YInAl<sub>2</sub>O<sub>6</sub> [R3] | GGA-PBEsol | electron effective mass 0.37 mₑ
Y<sub>2</sub>ScAlO<sub>6</sub> [R3] | GGA-PBE | electron effective mass 1.33 mₑ
ordered Al<sub>0.75</sub>Ga<sub>0.25</sub>Te<sub>0.25</sub>Se<sub>0.75</sub> [Cm] | LDA (remark: doubtful) | electron effective mass 0.34 mₑ
ordered Sb<sub>2</sub>Se<sub>1.5</sub>Te<sub>1.5</sub> [P2/m], 2D sheet, 2-layer stack | r²SCAN+rVV10 | electron effective mass 0.13 mₑ
Ba<sub>2</sub>PbZr<sub>2</sub>TiO<sub>9</sub> [P3m1] | GGA-PBE | electron effective mass 0.99 mₑ
3R-molybdenum disulfide, 2D sheet, 3-layer stack | r²SCAN+rVV10 (remark: doubtful) | electron effective mass 0.73 mₑ
MoTeSe [C2/m], 2D sheet, 2-layer stack | LDA (remark: doubtful) | electron effective mass 0.60 mₑ
chromium(III) oxychloride [Pmmn], 2D sheet, 1L | rVV10 | electron effective mass 1.08 mₑ